DFT results

According to RPBE//r2SCAN+rVV10, the etch step Br(g) → Br (on the site's own Ge), with none of the surface's bonds parted (the first reaction of Br• near the Ge-Ge dimer bond of (*Ge)2(*GeCl)GeCl) on Ge(100)(2×1)-Cl, one Cl atop each dimer atom (surface unit cell of 1.28 nm²) (remark: r2SCAN+rVV10 missed its lab check on barriers; a barrierless path may exist; another bond may react more easily; its electronic state is in doubt; semilocal DFT tends to lower or remove radicals' barriers; the etchant has already bound at the start; the saddle covers only part of the step; the saddle may be that of another motion) has an E$_{a}$,rev of 0.06 eV.

At the HSE06-D3(BJ)//r2SCAN+rVV10 level, the etch step (*Si)3SiH + Br(g) → (*Si)3Si• + HBr(g) (Br• taking H) on Si(111), with one H on each top Si atom (1.15 nm² cell) (remark: this method missed its lab check on barriers; a barrierless path may exist; semilocal DFT tends to lower or remove radicals' barriers; the product is barely a minimum; the saddle may be that of another motion) shows an energy barrier for the back reaction from the adsorbed product complex of 0.00 eV and a ΔE$_{overall}$ (maximum of later-state minus earlier-state energy, incl. desorption) of 0.31 eV.

At the HISS level, an O vacancy near the interface of monoclinic HfO2(001) on amorphous SiO2 (0.5 Å into the monoclinic HfO2 from interface 2, total charge +2, reaction: H in the O vacancy + H on a nearby anion → the vacancy + H2) (remark: one path at one site in one model; an end point may not be fully relaxed; more than one step, with one saddle converged; not checked against measurements) shows an activation energy of the reverse reaction of 0.83 eV.

At the HSE level, a Si dangling bond bonded to three C atoms near the interface between nitrided SiO$_{2}$ and the polar faces of 4H-SiC (0.7 Å into the 4H-SiC from interface 1, the Si face, (0001), of 4H-SiC against nitrided SiO2, total charge 0, reaction: Si-F + H2O → Si-OH + HF) (remark: one path at one site in one model; an end point may not be fully relaxed; not checked against measurements) shows an activation energy of the reverse reaction of 1.55 eV.

According to RPBE, oxygen vacancy (V_O) close to the interface between amorphous Y$_{2}$O$_{3}$ and amorphous SiO$_{2}$ (1.3 Å into the amorphous Y2O3 from interface 1, total charge 0, reaction: among the atoms of the O vacancy + H2, a step that breaks Y-O, Y-H, Y-O and Y-H and forms Y-H, Y-O, Y-H and Y-H) (remark: one path at one site in one model; a more direct path may be much lower; an end point may not be fully relaxed; more than one step, with one saddle converged; the path dips below its end; not checked against measurements) has an activation energy of the reverse reaction of 1.14 eV.

At the HISS level, a Si dangling bond (backed by two O and one Si) near the interface of SiO2 on Si(111) (1.4 Å into the amorphous SiO2 from interface 1, total charge +1, reaction: Si-H → bare Si + H in a nearby bond) (remark: one path at one site in one model; the same calculation in HSE06 missed its lab check) shows an activation energy of the reverse reaction of 0.61 eV.

According to rev-vdW-DF2//r2SCAN+rVV10, the etch step *Zr + *OH + HF(g) + NH3(g) → *Zr-F + H2O(g) + NH3(g) (HF turning OH into H2O, with NH3 as the proton's relay) on monoclinic ZrO$_{2}$(001) carrying 7.5 bridging OH groups per nm² (1.07 nm² supercell) (remark: not checked against measurements; a higher saddle may lie on the way; a lower path may exist; the saddle covers only a later part of the step; the saddle covers only part of the step) has a reverse energy barrier ΔE‡ relative to an intermediate of 0.01 eV.

According to RPBE//r2SCAN+rVV10, the reaction Hf(NMe2)4 → Hf(NMe2)3* + NMe2* (dissociative adsorption) on bare m-HfO$_{2}$($\bar{1}$11) (surface cell area 1.31 nm²) (remark: r2SCAN+rVV10 missed its lab check on barriers; a higher saddle may lie on the way; other bonds change too; the saddle covers only a later part of the step; the saddle covers only part of the step) has a reverse reaction barrier of 0.45 eV.

According to HSE06+D3(BJ), an O vacancy near the interface of amorphous Al$_{2}$O$_{3}$ on single-layer WSe$_{2}$ (2.1 Å into the amorphous Al2O3 from interface 1, total charge +1, reaction: H in the O vacancy → the vacancy + H on a nearby anion) (remark: one path at one site in one model; may include a change elsewhere in the stack; not checked against measurements) has an activation energy of the reverse reaction of 0.06 eV.

At the HSE06-D3(BJ)//r2SCAN+rVV10 level, the reaction OH* + MeSO3H → O3SMe* + H2O (surface group's replacement) on hydroxylated bixbyite Y$_{2}$O$_{3}$(111) surface with a bridging OH density of 3.1 nm⁻² (surface cell area 1.94 nm²) (remark: not checked against measurements; a barrierless path may exist; a higher saddle may lie on the way; a lower path may exist; the product isn't quite the equation's; the saddle covers only a later part of the step; the saddle covers only part of the step; the saddle may be that of another motion) shows a reverse barrier height with respect to the products in their adsorbed state of 0.79 eV.

According to rev-vdW-DF2//r2SCAN+rVV10, the reaction C(CH3)3* → H* + CH2C(CH3)2(g) (β-hydride elimination; the group's β H atom goes to the Ga atom that bore the alkyl) at two bonded surface atoms (Ga-C(CH3)3 and bare As) on otherwise clean GaAs(110) (1.35 nm² cell) (remark: not checked against measurements; a higher saddle may lie on the way; a lower path may exist; the saddle covers only a later part of the step; the saddle covers only part of the step; the surface rearranged as it relaxed) has a reverse barrier height with respect to the products in their adsorbed state of 0.33 eV.

At the r²SCAN level, a Si dangling bond (backed by two Si and one Ge, a model of the Pb1 centre) near the interface of SiO$_{2}$ on Si$_{0.5}$Ge$_{0.5}$(001) coherently strained to Si (1.0 Å into the Si0.5Ge0.5 from interface 1, total charge 0, reaction: Si• + H2O → Si-OH + H) (remark: one path at one site in one model; the released atom ends up bonded, not free; an end point may not be fully relaxed; the products have a lower arrangement; the end differs between HSE06 and r2SCAN; not checked against measurements) shows an activation energy of the reverse reaction of 0.92 eV and a total-energy change from initial to final state of 0.84 eV.

According to RPBE//r2SCAN+rVV10, the ligand transfer F* + Hhfac → hfac* + HF, which hands hfac to a top In atom (originally bonded to 6 F) on (01$\bar{1}$2) InF$_{3}$ (surface unit cell of 1.17 nm²) (remark: r2SCAN+rVV10 missed its lab check on barriers) has a reverse barrier (from the adsorbed state) of 0.34 eV.

At the rev-vdW-DF2//r2SCAN+rVV10 level, the etch step *AlBr + HBr(g) → *AlBr-Br + H (on 1 N), where Br is shared with Al (HBr splitting its H-Br bond; once the site has reacted with 1 HBr) on bare AlN(10$\bar{1}$0) slab (0.93 nm² supercell) (remark: not checked against measurements; a barrierless path may exist; the molecule first splits at other atoms; the product isn't quite the equation's) shows a reverse energy barrier ΔE‡ relative to an intermediate of 2.40 eV.

According to r²SCAN, vacant O site near the junction of SiO$_{2}$ with the (001) surface of Ge (0.5 Å into the amorphous SiO2 from interface 1, total charge 0, reaction: Si-Ge + H2 → Si-H + H-Ge) (remark: one path at one site in one model; an end point may not be fully relaxed; may include a change elsewhere in the stack; more than one step, with one saddle converged; not checked against measurements) has an activation energy of the reverse reaction of 1.64 eV.

According to r²SCAN, regular Al–O bond, near-interface, Al$_{2}$O$_{3}$ on In$_{0.5}$Ga$_{0.5}$As(001) with As termination (1.0 Å into the amorphous Al2O3 from interface 1, the upper As-terminated (001) face of In0.5Ga0.5As against Al2O3, total charge 0, reaction: Al-O + NH3 → Al-NH2 + H-O) (remark: one path at one site in one model; the bonds that change differ from those named; an end point may not be fully relaxed; the products have a lower arrangement; not checked against measurements) has an activation energy of the reverse reaction of 0.42 eV and a total-energy change from initial to final state of 2.43 eV.

According to RPBE//r2SCAN+rVV10, the reaction Mg(C5H5)2(g) + H* → MgC5H5* + C5H6(g) (exchange with a surface group; the molecule's C atom bonds to the surface group's H atom, and the rest of the molecule stays on the surface) at a surface N adatom on H-covered 2×2 InN(0001) with adsorbed N adatoms (surface cell area 1.30 nm²) (remark: not checked against measurements; a barrierless path may exist; a higher saddle may lie on the way; the saddle covers only a later part of the step; the saddle covers only part of the step) has a reverse barrier height with respect to the products in their adsorbed state of 0.52 eV.

According to RPBE, a Si dangling bond (backed by two Si and one Ge, a centre of the Pb family) near the interface of SiO$_{2}$ on Si$_{0.75}$Ge$_{0.25}$(001) coherently strained to Si (0.9 Å into the Si0.75Ge0.25 from interface 1, total charge 0, reaction: Si-H + H2S → Si-SH + H2) (remark: one path at one site in one model; the products have a lower arrangement; not checked against measurements) has an activation energy of the reverse reaction of 1.01 eV.

At the r2SCAN+rVV10 level, the reaction Ta-O-H* + SiH(NMe2)3 → Ta-O-SiH(NMe2)2* + HNMe2 (next cycle's ligand exchange; following O-H* + TaCl5 → O-TaCl4* + HCl and then O-TaCl4* + H2O → O-TaCl3(OH)* + HCl and then O-TaCl3(OH)* + H2O → O-TaCl2(OH)2* + HCl and then O-TaCl2(OH)2* + H2O → O-TaCl(OH)3* + HCl and then O-TaCl(OH)3* + H2O → O-Ta(OH)4* + HCl; the grafted Ta is bonded to one O and one OH of the surface) on low-cristobalite SiO$_{2}$(101) carrying 4.9 single (Q³) SiOH groups per 100 Å² (1.63 nm² surface cell) (remark: this method missed its lab check on barriers; a barrierless path may exist; a higher saddle may lie on the way; the saddle covers only a later part of the step; the saddle covers only part of the step) shows a back-reaction barrier from the surface-bound products of 0.54 eV.

At the r2SCAN+rVV10 level, the reaction O-H* + VOCl3 → O-VOCl2* + HCl (first ligand exchange) on hydroxylated α-Al$_{2}$O$_{3}$(0001) with 15.3 bridging OH/nm² (surface cell area 1.37 nm²) (remark: this method missed its lab check on barriers; a higher saddle may lie on the way; the saddle covers only a later part of the step; the saddle covers only part of the step) shows a reverse barrier height with respect to the products in their adsorbed state of 0.29 eV.

According to RPBE, near-interfacial V_O in Si$_{0.75}$Ge$_{0.25}$(001)/SiO$_{2}$/HfO$_{2}$ (Si$_{0.75}$Ge$_{0.25}$ pseudomorphic to Si) (0.3 Å into the Si0.75Ge0.25 from interface 1, the upper (001) face of Si0.75Ge0.25 against SiO2, total charge 0, reaction: Si-Si + H2S → Si-SH + H-Si) (remark: one path at one site in one model; an end point may not be fully relaxed; more than one step, with one saddle converged; the path dips below its end; not checked against measurements) has an activation energy of the reverse reaction of 0.03 eV.

At the HISS level, a regular Si-N bond near the interface of Si$_{3}$N$_{4}$ on the polar faces of Al$_{0.25}$Ga$_{0.75}$N (1.1 Å into the amorphous Si3N4 from interface 2, the N face, (000-1), of Al0.25Ga0.75N against Si3N4, total charge 0, reaction: Si-N + H2O → Si-OH + H-N) (remark: one path at one site in one model; the bonds that change differ from those named; an end point may not be fully relaxed; may include a change elsewhere in the stack; more than one step, with one saddle converged; the path dips below its end; not checked against measurements) shows an activation energy of the reverse reaction of 2.36 eV.

At the r2SCAN+rVV10 level, the reaction MoO2Cl2 → MoO2Cl* + Cl* (dissociative adsorption) on clean Au(111) (surface cell area 1.16 nm²) (remark: this method missed its lab check on barriers; a higher saddle may lie on the way; the saddle covers only a later part of the step; the saddle covers only part of the step) shows a reverse reaction barrier of 0.08 eV.

According to r2SCAN+rVV10, the reaction Pt(MeCp)Me3 → Pt(MeCp)Me2* + Me* (dissociative adsorption) on clean Cu(111) (surface cell area 0.88 nm²) (remark: this method missed its lab check on barriers; a higher saddle may lie on the way; crowded by its periodic images; other bonds change too) has a reverse reaction barrier of 1.23 eV.

According to r2SCAN+rVV10, the etch step *GaF + *N + HF(g) + H2O(g) → *GaF-F + *N-H + H2O(g), where F is shared with Ga (HF splitting its H-F bond over GaF and N, with H2O as the proton's relay) on GaN(0001) at θ(F) = 0.75 ML with respect to top-layer Ga (four-coordinate nitrogen site, initial bond distances to gallium 1.95, 1.97, 1.98 and 1.99 Å, 1.05 nm² cell) (remark: not checked against measurements; a barrierless path may exist; a higher saddle may lie on the way; a lower path may exist; other bonds change too; the barrier may be largely the molecule's release from another site; the polar slab has an unscreened field; the product isn't quite the equation's; the saddle covers only a later part of the step; the saddle covers only part of the step) has an energy barrier of the back reaction from the adsorbed products of 1.37 eV.

At the RPBE//r2SCAN+rVV10 level, the reaction In(CH3)3(g) → In(CH3)2* + CH3* (dissociative adsorption; In(CH3)2 goes to the P atom and CH3 to the In atom) at two top atoms that face each other across a trough (bare In and bare P) on clean InP(110) slab (1.47 nm² surface cell) (remark: r2SCAN+rVV10 missed its lab check on barriers; a barrierless path may exist; a higher saddle may lie on the way; a lower path may exist; the saddle covers only a later part of the step; the saddle covers only part of the step; the saddle may be that of another motion) shows a reverse barrier height of 0.07 eV.

According to HISS, a regular Al-O bond near the interface of amorphous Al$_{2}$O$_{3}$ on SnO(001) (0.4 Å into the amorphous Al2O3 from interface 1, total charge 0, reaction: Al-O + HF → Al-F + H-O) (remark: one path at one site in one model; the bonds that change differ from those named; an end point may not be fully relaxed; may include a change elsewhere in the stack; more than one step, with one saddle converged; HSE06 and r2SCAN have different tops; not checked against measurements) has an activation energy of the reverse reaction of 1.15 eV.

According to RPBE//r2SCAN+rVV10, the ligand transfer F* + Si(CH3)4 → CH3* + SiF(CH3)3, which hands CH3 to a top Pb atom (originally bonded to 7 F) on β-PbF$_{2}$(111) surface (surface unit cell of 1.35 nm²) (remark: r2SCAN+rVV10 missed its lab check on barriers; a lower path may exist; a surface atom is also pulled from its site; may include a rearrangement of the surface) has an energy barrier of the back reaction from the adsorbed products of 1.52 eV.

According to r²SCAN, an N dangling bond (backed by two Si) near the interface of Si3N4 on Si(001) (1.6 Å into the amorphous Si3N4 from interface 2, total charge -1, reaction: N-H → bare N + H in a nearby bond) (remark: one path at one site in one model; the bonds that change differ from those named; the products have a lower arrangement; not checked against measurements) has an activation energy of the reverse reaction of 0.29 eV.

According to r²SCAN, a near-interface Ga dangling bond with three N back-bonds at SiO$_{2}$ on both polar faces of Al$_{0.25}$Ga$_{0.75}$N (0.6 Å into the Al0.25Ga0.75N from interface 1, the metal face, (0001), of Al0.25Ga0.75N against SiO2, total charge 0, reaction: among the atoms of Ga-Cl + H2O, a step that breaks Al-Cl and forms Al-O) (remark: one path at one site in one model; a more direct path may be much lower; may include a change elsewhere in the stack; not checked against measurements) has an activation energy of the reverse reaction of 1.86 eV.

According to r2SCAN+rVV10, an S vacancy near the interface of amorphous HfO$_{2}$ on single-layer MoS$_{2}$ (1.5 Å into the monolayer MoS2 from interface 2, total charge +1, reaction: H in the S vacancy → the vacancy + H on a nearby anion) (remark: one path at one site in one model; the products have a lower arrangement; not checked against measurements) has an activation energy of the reverse reaction of 2.31 eV and a total-energy change from initial to final state of -0.64 eV.

According to r2SCAN+rVV10, the etch step (*N)2(*NH)Si(OH) + HF(g) + NH3(g) → (*N)(*NH)SiF(OH) + *NH + NH3(g) (HF breaking the Si-N back bond (to *N), with NH3 as the proton's relay) on β-Si$_{3}$N$_{4}$(0001) surface with 6.0 OH groups and 6.0 NH groups per nm² (1.50 nm² supercell) (remark: this method missed its lab check on barriers; a higher saddle may lie on the way; the saddle covers only a later part of the step; the saddle covers only part of the step; the surface is metastable, as it has a lower form) has an energy barrier for the back reaction from the adsorbed product complex of 0.39 eV.